Crystal, Space group, Case, Theory, Remark, Result
Ga2PdRhLa, P4/nmm, "neutral Rh monovacancy, 30 atoms per supercell", r2SCAN+D3(BJ), -, mean density of states in a window of roughly ±0.4 eV centred on EF 0.519 states/eV per atom
Al2CaSi2, P63/mmc, "neutral Al interstitial, pure-element reservoirs, 30-atom supercell", DFT-PBEsol, -, ΔEf 0.85 eV
GaIn2Sc3N6, Pm, "Cd atom occupying a Sc lattice site (site 3 of 3), 1/12 substitution", DFT-r2SCAN, -, unit cell dimension a 4.579 Å; b 4.570 Å; length of lattice vector c 7.100 Å; ⟨d⟩ from the doped site to its 6 NNs 2.371 Å; volumetric strain based on volume per atom 1.357 %
GaSBr, Pmn21, -, TASK, -, calculated E_gap 3.56 eV
Cd2SeTe (110) surface, I-42d, 6.7 Å thick layer, DFT-HSE06, -, calculated smallest direct gap 2.246 eV
SnZn2Mg3, P4/mmm, "neutral Zn monovacancy, pure-element reservoirs, 54-atom supercell", vdW-DF3-opt1, doubtful: it includes the strain energy of another functional's geometry, ΔEf 0.33 eV
Nb15Rh, Pm-3m, "Ta substituting for Nb (site 4 of 4), 1 in 30", DFT-PBEsol, -, mean density of states in a window of roughly ±0.4 eV centred on EF 1.118 states/eV per atom
WSTe, R3m, "free-standing 2D crystal, N = 4 layers", HSE06+D3, -, mean nearest-neighbour (NN) spacing 2.506 Å; distance between the outermost atomic planes 23.41 Å; mean interlayer distance 6.637 Å
InMg7, C2/m, "neutral N interstitial, 32 atoms per supercell", DFT (LDA), -, mean density of states in a window of roughly ±0.4 eV centred on EF 0.408 states/eV per atom
AgAuSc, P4/nmm, -, DFT-PBEsol, without LO-TO splitting, maximum zone-center phonon frequency (no LO-TO splitting) 233 cm-1
CaSb, P63/mmc, "(10-10) surface, 12.3 Å film", DFT-HSE06, doubtful: it includes the strain energy of another functional's geometry, surface energy per unit area 0.47 J m⁻²
GaCoZr, P-62m, -, DFT-r2SCAN, -, mean density of states in a window of roughly ±0.4 eV centred on EF 0.674 states/eV per atom
MgZrCo2, Fm-3m, "(110) surface, 8.6 Å film", DFT-PBEsol, -, mean density of states in a window of roughly ±0.2 eV centred on EF 0.735 states/eV per atom
Ga2CuV, P4/mmm, "neutral Cu monovacancy, 32 atoms per supercell", DFT-r2SCAN, -, mean radial displacement of the defect's first coordination shell (positive outward) -0.022 Å; max. displacement of host atoms 0.045 Å
SrPdAg4, P-6m2, "Li substituting for Pd, 1 in 6", DFT-r2SCAN, -, mean density of states in a window of roughly ±0.4 eV centred on EF 0.321 states/eV per atom
In4Eu (110) surface, C2/m, 8.8 Å thick layer, DFT-PBEsol, -, mean nearest-neighbour (NN) spacing 2.998 Å; film thickness t from the outermost nuclear positions 8.169 Å; minimum interatomic distance 2.846 Å